Calculated properties

Task: estimate the HSE06 result for IrO2 (P42/mnm) (+2% [100] uniaxial strain) (remark: without LO-TO splitting).
Answer: ω_max(Γ) 765 cm-1
Experimentally, unstrained IrO2 (rutile, P42/mnm) has a highest zone-centre phonon of 752 cm⁻¹ (A1g, highest of Raman-active modes only, Raman scattering).

Q: What does HSE06 give for ZnCuAgSiSe4 (I-4)?
A: The theoretical direct band gap is 1.469 eV.

Q: What does DD-RSH-CAM give for BaB2GeO6 (R-3) (-1.5% [0001] uniaxial strain)?
A: The theoretical direct band gap is 8.719 eV.

Q: What does HSE06 give for ZrMn2As2 (I4/mmm)?
A: The formation energy per atom is -0.41 eV atom⁻¹.

Task: estimate the r²SCAN result for Al5N2P2As (R3m) (-3% [1-100] uniaxial strain, lateral dimensions fixed).
Answer: frequency of the lowest Γ-point optical mode (negative values denote imaginary frequencies) 57.14 cm-1

Task: estimate the PBEsol result for ZnYAsO (R-3m).
Answer: Debye temperature (elastic) 384.6 K

Q: What does SevenNet-l3i5+D3(BJ) (machine-learned potential) give for Ge2SSe3 (Cm) (remark: doubtful: it relaxed to a cell whose proportions differ from the given one's by over 8%)?
A: The mean atomic volume is 26.6 A^3/atom.

Task: estimate the rVV10 result for LaCsTe2 (R3m) (-2.4% [11-20] uniaxial strain).
Answer: theoretical direct band gap 1.856 eV

Q: What does PBEsol give for Al3In3PSb5 (P3m1)?
A: The formation energy per atom is -0.09 eV atom⁻¹.

Task: estimate the r²SCAN result for CdSiAs2 (P-4m2).
Answer: formation energy per atom -0.10 eV atom⁻¹
Experiment gives CdSiAs2 (I-42d) a formation enthalpy of -74.5 kJ/mol.

Task: estimate the PBEsol result for ZnMg5O6 (P-6m2) ((11-20) in-plane biaxial strain of +1%) (remark: without LO-TO splitting).
Answer: ω_max(Γ) 601 cm-1

Task: estimate the PBEsol+DMFT result for Mn2AlB2 MAB phase (Cmmm) (+1% biaxial strain in the (001) plane).
Answer: maximum PM-phase persistent d-shell moment 0.495 Bohr magnetons, instantaneous d-shell moment (maximum over sites) 1.879 Bohr magnetons and quasiparticle mass renormalization 1.646

Task: estimate the HSE06 result for In2GaAl3P6 (P31m).
Answer: mean atomic volume 22.1 A^3/atom

Q: What does LDA+SOC give for ReSSe (P-3m1)?
A: The average DOS within approximately ±0.2 eV of the Fermi level is 0.665 states/eV per atom.

Task: estimate the HSE06 result for Zr3V2Zn (P4/mmm) (remark: not the ground state; doubtful: it relaxed to a cell whose proportions differ from the given one's by over 8%).
Answer: theoretical band gap 0.00 eV

Task: estimate the PBEsol result for InScNa2I4Br2 (P-1).
Answer: frequency of the lowest Γ-point optical mode (negative values denote imaginary frequencies) 32.00 cm-1, orientationally averaged electronic relative permittivity ε_r,∞ 4.858 and orientationally averaged refractive index in the long-wavelength limit 2.204

Q: What does revM06 give for Al5NP3As (R3m) (in the Ga5NP3As lattice)?
A: The theoretical band gap is 2.21 eV.

Q: What does LDA give for H4SnNCl3 (R3) (at 4.5 GPa)?
A: The mean atomic volume is 15.6 A^3/atom.

Q: What does PET-OMAD-S (machine-learned potential) give for L12 Ru3Nb (+2% [001] uniaxial strain)?
A: The strain energy per atom is 3.606 meV atom⁻¹ and the uniaxial normal stress (compression negative) is 4.018 GPa.

Task: estimate the PBEsol result for IrZrP (P-62m).
Answer: formation energy per atom -1.19 eV atom⁻¹

Task: estimate the r²SCAN result for Ni3B (R-3c).
Answer: crystal density 7.916 g/cm^3, nearest-neighbor distance averaged over all atoms 1.909 angstrom, unit-cell parameter a 4.543 angstrom, lattice constant c 13.16 angstrom and mean B-site bond distance (CN = 6) 1.909 angstrom
In the lab, Ni3B (Pnma) shows a density of 8.17 g/cm³ (298 K).

Task: estimate the r²SCAN result for TiMgLi2Se4 (I-4).
Answer: frequency of the lowest Γ-point optical mode (negative values denote imaginary frequencies) 67.27 cm-1

Q: What does PBEsol give for Sn2Pb3CdS6 (Pm)?
A: The bulk modulus is 53 GPa.

Task: estimate the HSE06 result for ScInCs2S4 (P-3m1).
Answer: elastic constant C33 97.50 GPa, elastic constant C44 23.11 GPa, Poisson's ratio (Voigt–Reuss–Hill average) 0.272, longitudinal wave velocity of the polycrystalline aggregate 4.342 km/s, transverse wave speed c_T in a polycrystalline solid 2.429 km/s and Debye temperature (elastic) 270.6 K